Simulation summary

At the r²SCAN level, a (0 1 -1)-oriented surface of La5Gd3O12 in P1 (top layer O, then LaO2, from the bulk band edges) shows an ionization potential of 4.47 eV. According to r²SCAN+U, a (0001)-oriented surface of BaNi2V2O8 in R-3 (top layer half a plane of Ba, then O, from the bulk band edges) has an ionization potential of 5.24 eV.